Simulation summary

Q: What does MACE-MPA-0 (machine-learned potential) give for tetragonal BaIrGe [P4/nmm]?
A: The mean atomic volume is 29.7 Å³ per atom.